Calculated properties

* (100) monoclinic RuCoSi₂ surface (space group P2₁, #4), slab thickness = 9.1 Å: PBEsol near-Fermi-level density of states (DOS, window half-width ≈ 0.2 eV) 0.490 states/eV per atom, highest spin moment of any atom 0.000 μ_B